Calculated properties

Within r2SCAN+rVV10, the reaction O-H* + MoO2Cl2 → O-MoO2Cl* + HCl at a full inhibitor layer of hexamethyldisilazane (bound by SiMe3(NHSiMe3) + H* → SiC3H9* + SiC3H11N; 2.8 per nm²), less one molecule per cell, on amorphous SiO2 with 4.1 OH per 100 Å² of surface (1.45 nm² cell) (remark: one patch of a glass that a learned potential made; the slab has a lower form) is found to have a Bader charge of the reacting O atom at the transition state of -1.40 e, a Bader charge of the reacting H atom at the transition state of 0.52 e, a Bader charge of the reacting Mo atom at the transition state of 2.56 e and a Bader charge of the reacting Cl atom at the transition state of -0.57 e.